Computed values

MS0 run on YIr4Ga6 (I-42m), (0 0 1) facet, t_film = 13.8 Å (remark: doubtful: it includes the strain energy of another functional's geometry) finished: surface energy per unit area = 1.81 J m⁻²
r2SCAN run on TiCoAl (Cmcm), (0 0 1) facet, t_film = 10.0 Å finished: surface energy per unit area = 2.15 J m⁻²
HISS run on RuRhCoAl (P3m1), (11-20) facet, t_film = 4.1 Å (remark: doubtful: it includes the strain energy of another functional's geometry) finished: surface energy per unit area = 1.99 J m⁻²
PET-OMat-S (machine-learned potential) run on Y4ZnAl (P4/mmm), (1 0 1) facet, t_film = 10.1 Å finished: surface energy per unit area = 1.13 J m⁻²